First-principles data

* gas-phase reaction of ReCl5 with CH3CH(CH3)OH to form Re(CH3CH(CH3)O)Cl4 by proton transfer and HCl elimination: PBE0-D3(BJ)//ωB97X-D3(BJ) (remark: the same calculation in ωB97M-V missed its lab check on transition metals' reaction enthalpies; strong spin-orbit coupling is left out) 298 K reaction enthalpy -32.1 kJ mol⁻¹
* gas-phase protolysis Mo(CH2CHCH2)Cp(CO)2 + HN(CH3)2 → Mo(N(CH3)2)Cp(CO)2 + CH3CHCH2: PW6B95-D3(BJ)//ωB97X-D3(BJ) (remark: the same calculation in ωB97M-V missed its lab check on transition metals' reaction enthalpies) 298 K reaction enthalpy 42.8 kJ mol⁻¹
* gas-phase reaction between W(CH3)6 and SiH2 yielding the insertion product W(SiH2CH3)(CH3)5: ωB97M-V//ωB97X-D3(BJ) (remark: this method missed its lab check on transition metals' reaction enthalpies) 298 K reaction enthalpy -275.4 kJ mol⁻¹, ΔG of reaction at 100 °C and 1 bar -217.0 kJ mol⁻¹, ΔG of reaction at 200 °C and 1 bar -201.0 kJ mol⁻¹, ΔG of reaction at 300 °C and 1 bar -185.2 kJ mol⁻¹, ΔG of reaction at 400 °C and 1 bar -169.4 kJ mol⁻¹
* gas-phase oxidative addition Rh(EtCp) + CH3OH → RhH(CH3O)(EtCp): PBE0-D3(BJ)//ωB97X-D3(BJ) (remark: the same calculation in ωB97M-V missed its lab check on transition metals' reaction enthalpies) 298 K reaction enthalpy -113.4 kJ mol⁻¹
* the gas-phase protolysis HfF4 + HBr → HfBrF3 + HF: PBE0-D3(BJ)//ωB97X-D3(BJ) (remark: the same calculation in ωB97M-V missed its lab check on transition metals' reaction enthalpies) 298 K reaction enthalpy 19.2 kJ mol⁻¹
* the gas-phase reaction WCl5 + SiH3OH → W(OSiH3)Cl4 + HCl, second reactant: a molecular model of a lone silanol, in its smallest model; surface modeled: silica: CCSD(T)//ωB97X-D3(BJ) (remark: not checked against measurements; strong spin-orbit coupling is left out) 298 K reaction enthalpy -47.5 kJ mol⁻¹
* the gas-phase ligand exchange Pt(CH3)3Cp + Si2H6 → PtH(CH3)2Cp + CH3SiH2SiH3: PW6B95-D3(BJ)//ωB97X-D3(BJ) (remark: not checked against measurements) 298 K reaction enthalpy -51.7 kJ mol⁻¹
* gas-phase reaction TiCl2F2 + HF → TiClF3 + HCl: PW6B95-D3(BJ)//ωB97X-D3(BJ) (remark: the same calculation in ωB97M-V missed its lab check on transition metals' reaction enthalpies) 298 K reaction enthalpy -24.5 kJ mol⁻¹